Crystal; Symmetry; System; Functional; Remark; Result
monoclinic O2Zr; -; Re-on-Zr substitution (Re_Zr), charge state +3; r2SCAN; -; "Bader charge of Zr (mean over 5 atoms 3.5 Å from the defect's centre) 2.67 e; Bader charge of Zr (one atom 3.6 Å from the defect's centre) 2.67 e; Bader charge of O (one atom 3.7 Å from the defect's centre) -1.29 e; Bader charge of Zr (one atom 4.0 Å from the defect's centre) 2.68 e"
the aqueous cleavage of the Sc-O bond of ScF2(H2O)-OSc(OH)2(H2O) (a cluster model of Sc2O3) by HF; -; 3 further explicit waters, etchant at 1 mol/L, a path on which the metal first binds the new group; r²SCAN-D4/SMD//B3LYP-D4; "this method missed its lab check; the change with temperature is unreliable; the metal has fewer neighbors than in many solids, so may react far more easily than its film; the metal may hold too few waters; ωB97M-V's barriers on metals are below measured ones; forms with a further bridge, which can be much lower, were left out"; log10 of the Eyring rate per bond in s⁻¹ (80 °C, 1 mol/L of etchant) 7.1
α-cristobalite SiO2(101) slab with single (Q3) silanols at a coverage of 4.9 nm⁻²; -; "S atom (in C8H19MoN2S; bonded to H and Mo; accepting an H bond from O) of the adsorbed product of the step O-Mo(NtBu)2(NMe2)* + H2S → O-Mo(NtBu)2(SH)* + HNMe2 (earlier: Mo(NtBu)2(NMe2)2 binds at O-H and loses NMe2 as HNMe2), areal coverage of 0.61 per square nanometer"; r²SCAN ΔSCF on r²SCAN+rVV10 geometries; "its lab check passed, but had no case like this; the product may have lower forms"; core-level S 2p3/2 binding energy (from the vacuum level of the adsorbate-free surface, calibrated to one measured line) 168.14 eV
the reaction Rh(acac)(cod)* → Rh(acac)* + cod* on Rh(111) precovered with 5.1 O per nm²; -; 1.57 nm² cell, acac: acetylacetonate, cod: 1,5-cyclooctadiene; r²SCAN+rVV10//rev-vdW-DF2; "the same calculation in rev-vdW-DF2 missed its lab check on clean surfaces' barriers; the barrier may be far too high, as the path may not begin at the reactant's lowest pose; only an estimate, as no saddle converged; the slab's lower magnetic state isn't used"; activation barrier from the adsorbed reactant 2.11 eV
single Zn atom adsorbed at a close-packed step of Ir(100); -; -; transition-state theory on r²SCAN+rVV10; this method missed its lab check on barriers; "rate per path of descending the step by a hop (25 °C) 0.00014 s⁻¹; rate per path of descending the step by a hop (100 °C) 0.30 s⁻¹; rate per path of descending the step by a hop (250 °C) 1800 s⁻¹; rate per path of descending the step by a hop (400 °C) 230000 s⁻¹"
regular Si–O bond near the SiO2/4H-SiC interface on the polar faces, model 4; -; 1.4 Å into the amorphous SiO2 from interface 1, the Si face, (0001), of 4H-SiC against SiO2, total charge 0, reaction: Si-O + H2O → Si-OH + H-O; HSE06 + transition-state theory with a kT/h prefactor; "one path at one site in one model; not checked against measurements"; "log10 of the zero-point-corrected forward rate per second (at 125 °C) -4.5; log10 of the zero-point-corrected forward rate per second (at 400 °C) 2.9; log10 of the zero-point-corrected reverse rate per second (at 125 °C) 6.5; log10 of the zero-point-corrected reverse rate per second (at 400 °C) 9.3"
homogeneous gas-phase protolytic reaction between Pt(CH3)(OH)(CO)2 and H2O producing Pt(OH)2(CO)2 and CH4; -; -; ωB97M-V//ωB97X-D3(BJ); this method missed its lab check on activation energies; activation enthalpy at 298 K (from separated reactants, singlet path) 211.1 kJ/mol
reaction Cu(P(CH3)3)Cp(g) + 1/2 O2(g) + NH3(g) → Cu(s) + CpH(g) + P(CH3)3(g) + 1/2 N2(g) + H2O(g); -; -; optB88-vdW//rev-vdW-DF2; this method missed its lab check, putting depositions too far uphill; "electronic reaction energy -1.99 eV; reaction free energy with each gas at 1 bar (200 °C) -2.71 eV; reaction free energy with each gas at 1 bar (300 °C) -2.84 eV; reaction free energy with each gas at 1 bar (400 °C) -2.96 eV"
amorphous gallium zinc oxide with an atomic Ga:Zn ratio of 1:2; -; "H atom (neighbours Zn at 1.56 Å (which has 2 O); nearest O at 2.84 and 3.00 Å) at an O vacancy with one H 2.6 Å away (charge -1; as H on metal; the missing O was bonded to 4 Zn; the metals nearest to the vacant site are Zn at 1.5 Å, Zn at 1.6 Å, Zn at 1.8 Å, Zn at 2.1 Å and Zn at 3.5 Å)"; r2SCAN; "such values missed their lab check, which had only other elements; a learned potential made the glass; metals trap two of the electrons, and in HSE06 such forms are almost never as stable as charge +1"; "quadrupole coupling C_Q of ²H 0.067 MHz; field-gradient asymmetry η 0.01"
gaseous TaFCl4; -; name: tetrachlorofluorotantalum; binary-encounter-Bethe (BEB) theory on G0W0 levels//ωB97X-D3(BJ); not checked against measurements; "total electron-impact ionization cross section at 12 eV 0.0553 Å²; total electron-impact ionization cross section at 15 eV 1.76 Å²; total electron-impact ionization cross section at 20 eV 6.16 Å²; total electron-impact ionization cross section at 30 eV 12.1 Å²; total electron-impact ionization cross section at 50 eV 17.0 Å²; total electron-impact ionization cross section at 70 eV 18.1 Å²"
bare W(110); -; ordered monolayer of the phosphonic acid C11H26NO3P (R-PO(OH)2 → RPO3H* + ½ H2, R = 11-aminoundecyl); optB88-vdW on rev-vdW-DF2 geometries; this kind of calculation missed its lab check; packing density with the lowest energy per molecule (out of 3.54, 4.04 and 4.72) 4.72 molecules/nm²
Ge(100)-(2×1), with one I on each dimer atom; -; etch step (*Ge)2(*GeI)GeI + H2O(g) → (*Ge)2GeI(OH) + *GeHI (H2O breaking the Ge-Ge dimer bond), 1.28 nm² cell; HSE06-D3(BJ)//r²SCAN+rVV10; not checked against measurements; "adsorption energy before reaction (negative if bound) -0.21 eV; reaction energy (from the separated reactants to the product) 1.21 eV"
F/GaAs(110) with 3.0 F atoms nm⁻² adsorbed on the originally clean surface; -; reaction F(g) → F(surface), cell area 1.35 nm²; r²SCAN+rVV10; "this method missed its lab check on metals; a rebuilt layer, which a real surface needn't reach"; mean reaction energy (from zero up to this coverage) -4.50 eV
SiMe3(NMe2) adsorbed on InP(100)-(2×2), ending in P dimers with one H each; -; undissociated, 0.72 molecules/nm²; rev-vdW-DF2//r²SCAN+rVV10; not checked against measurements; adsorption energy (negative if bound) -0.63 eV
C-type O3Y2; -; Ca-on-Y substitution complexed with a Hf-on-Y substitution (Ca_Y–Hf_Y), charge +1, spin 1/2, on the Y site with 6 O at a mean 2.28 Å and the Y site with 6 O at a mean 2.28 Å, about C1 symmetry, nucleus: O with 4 Y at 2.26 to 2.35 Å, 2.83 Å from the atom with the most spin; r²SCAN on HSE06 geometries; in a test radical the isotropic part was over 25% off the all-electron value; "isotropic ¹⁷O hyperfine coupling a -12.6 MHz; axial ¹⁷O hyperfine coupling b (A∥ = a + 2b) -14.8 MHz"
gaseous MoCp(CO); -; name: carbonyl(cyclopentadienyl)molybdenum; PBE0-D3(BJ)//ωB97X-D3(BJ); a ground state's spin is unsure; adiabatic electron affinity 0.77 eV
(-111)-oriented monoclinic HfO2 with a hydroxylated surface holding 2.3 terminal OH, 2.3 bridged OH and 2.3 H2O per square nanometre; -; "Cl atom (in Cl3Si; bonded to Si) of reacted SiCl4 (split into Cl3Si (on Hf and O) and Cl (with no bond to the surface)), areal coverage of 0.76 per square nanometer"; HSE06 ΔSCF on r²SCAN+rVV10 geometries; "not checked against measurements; other products may be lower"; core-level Cl 2p3/2 binding-energy shift (relative to Cl bonded to Si in gaseous SiCl4) -3.59 eV
monoclinic Ga2O3; -; Ir-on-Ga substitution (Ir_Ga), minimum-energy configuration at every charge state; DD-r²SCAN; not checked against measurements; "relaxation volume (charge +1, Fermi level at the valence band top) 2.9 Å³; relaxation volume (charge +1, Fermi level at the conduction band bottom) 10.0 Å³"
Pd at the Σ13 (431)[-111] symmetric tilt grain boundary in bcc Mo; -; Γ = 1/1.01 atoms/nm²; r2SCAN; only its sign was checked against measurements; "Rice-Wang change in the work of separation per solute atom (negative if embrittling) (solute left where the cleavage finds it) -0.82 eV; change in the work of separation per area (solute left where the cleavage finds it) -0.13 J/m²"
reaction Pt(acac)2(g) + 23 O3(g) → Pt(s) + 10 CO2(g) + 23 O2(g) + 7 H2O(g); -; acac: acetylacetonate; ωB97M(2) with measured sublimation enthalpies; the same calculation in ωB97M-V missed its lab check; reaction enthalpy at 298 K -93.56 eV
amorphous In-Ga-Zn oxide (In:Ga:Zn = 1:4:1); -; "H atom (neighbours Ga at 1.60 Å (which has 3 O), Ga at 2.07 Å (3 O); nearest O at 2.62 and 2.81 Å) at an O vacancy holding one H (charge 0; as H on metal; the missing O was bonded to 2 Ga and 1 Zn; nearest metals Ga at 1.8 Å, Ga at 1.9 Å, Zn at 2.1 Å, Zn at 3.5 Å and In at 3.7 Å)"; r2SCAN; "a learned potential made the glass; it may ionize in a larger cell; this form is never the stable one in HSE06"; net s spin on the atom (in its PAW sphere) -0.005 electrons
RuSi; #221; Nb interstitial (Nb_i); PBEsol on r²SCAN geometries; "not checked against measurements; it pushes an atom of Si off its site"; solution energy (against bulk Nb) 7.10 eV
the reaction Ru(PhEt)(chd)* → Ru(chd)* + PhEt* on Ru(10-15) precovered with 5.9 CO per nm²; -; 1.69 nm² cell, PhEt: ethylbenzene, chd: 1,3-cyclohexadiene; optB88-vdW//rev-vdW-DF2; "the same calculation in rev-vdW-DF2 missed its lab check on clean surfaces' barriers; a bond is so stretched that an adsorbate may be little more than its pieces; an adsorbate's ring lies on the surface, and has nearly left its metal"; activation barrier from the adsorbed reactant 0.03 eV
rhombohedral Bi2Te3; R-3m; I on Te's site, on the 3a site with 6 Bi neighbours at a mean 3.27 Å; r²SCAN+rVV10; -; Bader charge of the I atom (defect charge +1) -0.51 e